* tripotassium vanadate (I4̄2m): the Bethe-Salpeter equation (on r2SCAN's bands) Bethe-Salpeter binding energy Eb of the first singlet exciton 3.010 eV, E(first bright exciton) − E(S1) 422 meV, E(first non-dark singlet) − E(S1) 169 meV, E(S1) − E(T1) 263.8 meV
* calcium silicon nitride (Pca2₁), gap: G0W0: the Bethe-Salpeter equation (on r2SCAN's bands) Bethe-Salpeter binding energy Eb of the first singlet exciton 0.506 eV, E(first bright exciton) − E(S1) 0.000 meV, E(first non-dark singlet) − E(S1) 0.000 meV, total oscillator strength per unit volume of the lowest-energy bright exciton 0.81 per nm³, polarization-maximized oscillator strength of the lowest bright excitonic transition 2.4 per nm³, E(S1) − E(T1) 103.2 meV
* cuprous cyanide (R3m): the Bethe-Salpeter equation (on r2SCAN's bands) Bethe-Salpeter binding energy Eb of the first singlet exciton 0.613 eV, E(first bright exciton) − E(S1) 0.000 meV, total oscillator strength per unit volume of the lowest-energy bright exciton 2.68 per nm³, E(S1) − E(T1) 228.1 meV
* CoScO₃ (R3c): the Bethe-Salpeter equation (on r2SCAN's bands) Bethe-Salpeter binding energy Eb of the first singlet exciton 0.725 eV, splitting between the lowest singlet exciton and the first bright exciton 340 meV, total oscillator strength per unit volume of the lowest-energy bright exciton 0.31 per nm³, polarization-maximized oscillator strength of the lowest bright excitonic transition 0.5 per nm³, E(S1) − E(T1) 501.9 meV
* Ga(NH₂)F₂ (Imm2): the Bethe-Salpeter equation (on r2SCAN's bands) Bethe-Salpeter binding energy Eb of the first singlet exciton 1.090 eV, E(first bright exciton) − E(S1) 0.000 meV, total oscillator strength per unit volume of the lowest-energy bright exciton 4.32 per nm³, polarization-maximized oscillator strength of the lowest bright excitonic transition 13.0 per nm³, E(S1) − E(T1) 258.3 meV
* aluminum thiophosphate (I4̄): the Bethe-Salpeter equation (on r2SCAN's bands) Bethe-Salpeter binding energy Eb of the first singlet exciton 0.504 eV, E(first bright exciton) − E(S1) 297 meV, total oscillator strength per unit volume of the lowest-energy bright exciton 0.18 per nm³, polarization-maximized oscillator strength of the lowest bright excitonic transition 0.5 per nm³, E(S1) − E(T1) 272.2 meV
* scheelite-type sodium lanthanum tungstate (I4̄), gap: HSE06: the Bethe-Salpeter equation (on r2SCAN's bands) Bethe-Salpeter binding energy Eb of the first singlet exciton 1.626 eV, E(first bright exciton) − E(S1) 388 meV, E(first non-dark singlet) − E(S1) 172 meV, total oscillator strength per unit volume of the lowest-energy bright exciton 0.53 per nm³, polarization-maximized oscillator strength of the lowest bright excitonic transition 1.6 per nm³, E(S1) − E(T1) 178.0 meV
* O3-NaScO2 (R-3m): the Bethe-Salpeter equation (on r2SCAN's bands) Bethe-Salpeter binding energy Eb of the first singlet exciton 1.317 eV, splitting between the lowest singlet exciton and the first bright exciton 0.000 meV, total oscillator strength per unit volume of the lowest-energy bright exciton 1.51 per nm³, polarization-maximized oscillator strength of the lowest bright excitonic transition 2.3 per nm³, E(S1) − E(T1) 166.1 meV